r2SCAN+rVV10 gives PaS2I (Cmcm) a mass density of 6.67 g/cm^3, an energy above the lowest-energy combination of other phases of 40 meV/atom and a cohesive energy of the solid of 5.14 eV atom⁻¹.